Computed values

Task: estimate the G0W0@ωB97X-D3(BJ)//ωB97X-D3(BJ) result for gaseous GaCl3(NHMe2) (name: trichloro(dimethylamine)gallium).
Answer: binding energy of occupied level 1 (counted from the highest, with levels of like energy grouped) 11.1 eV

Q: What does G0W0@ωB97X-D3(BJ)//ωB97X-D3(BJ) give for gaseous Mo(OH)4 (name: tetrahydroxomolybdenum) (remark: not checked against measurements)?
A: The binding energy of occupied level 1 (counted from the highest, with levels of like energy grouped) is 8.0 eV, the binding energy of occupied level 2 (counted from the highest, with levels of like energy grouped) is 8.5 eV, the binding energy of occupied level 3 (counted from the highest, with levels of like energy grouped) is 11.3 eV, the binding energy of occupied level 4 (counted from the highest, with levels of like energy grouped) is 11.7 eV, the binding energy of occupied level 5 (counted from the highest, with levels of like energy grouped) is 12.2 eV and the binding energy of occupied level 6 (counted from the highest, with levels of like energy grouped) is 12.5 eV.

Task: estimate the G0W0@ωB97X-D3(BJ)//ωB97X-D3(BJ) result for gaseous BF3(OH2) (name: aquatrifluoroboron).
Answer: binding energy of occupied level 1 (counted from the highest, with levels of like energy grouped) 14.6 eV, binding energy of occupied level 2 (counted from the highest, with levels of like energy grouped) 14.6 eV, binding energy of occupied level 3 (counted from the highest, with levels of like energy grouped) 15.2 eV, binding energy of occupied level 4 (counted from the highest, with levels of like energy grouped) 15.8 eV, binding energy of occupied level 5 (counted from the highest, with levels of like energy grouped) 16.7 eV and binding energy of occupied level 6 (counted from the highest, with levels of like energy grouped) 18.5 eV

Q: What does G0W0@ωB97X-D3(BJ)//ωB97X-D3(BJ) give for gaseous Ir(dmae)2 (name: bis(2-dimethylaminoethoxo)iridium) (remark: not checked against measurements)?
A: The binding energy of occupied level 1 (counted from the highest, with levels of like energy grouped) is 6.2 eV, the binding energy of occupied level 2 (counted from the highest, with levels of like energy grouped) is 6.3 eV, the binding energy of occupied level 3 (counted from the highest, with levels of like energy grouped) is 6.6 eV, the binding energy of occupied level 4 (counted from the highest, with levels of like energy grouped) is 6.8 eV, the binding energy of occupied level 5 (counted from the highest, with levels of like energy grouped) is 7.0 eV and the binding energy of occupied level 6 (counted from the highest, with levels of like energy grouped) is 8.6 eV.